{"formula": "bixbyite scandium(III) oxide", "case": "Ru interstitial", "xc": "HSE06", "remark": "this charge state isn't settled", "Ru–O nearest-neighbour bond length for charge +5 [Å]": 1.93, "Ru–O nearest-neighbour bond length for charge +4 [Å]": 1.94, "Ru–O nearest-neighbour bond length for charge +3 [Å]": 2.04, "Ru–O nearest-neighbour bond length for charge +2 [Å]": 2.09, "Ru–O nearest-neighbour bond length for charge +1 [Å]": 2.12, "Ru–O nearest-neighbour bond length for charge 0 [Å]": 2.11}